DFT results

Experimentally, Ba3NiSb2O9 (P63mc) has a = 5.837, c = 14.392 Å (hexagonal elpasolite, X-ray diffraction). With r²SCAN+U, we obtain for Ba3NiSb2O9 [P63mc] a lattice constant a of 5.802 Å and a lattice constant c of 14.352 Å.